Calculated properties

Formula; System; Theory; Remark; ¹³C isotropic hyperfine parameter a_iso [MHz]; ¹³C anisotropic hyperfine parameter b (A∥ = a + 2b) [MHz]; Spin-up minus spin-down electron count in the atom's Voronoi cell [electrons]; Site-projected net spin of s character (PAW sphere) [electrons]; Np↑ − Np↓ in the atom's PAW sphere [electrons]
4H-SiC; V_Si–O_i pair, 4H polytype, charge +1, spin 1/2, on the hexagonal site of Si, about Cs symmetry, nucleus: C with 4 Si at 1.88 to 1.89 Å, 2.89 Å from the atom with the most spin; HSE06; a lower, rearranged state exists; 15.7; 4.31; 0.039; 0.003; 0.022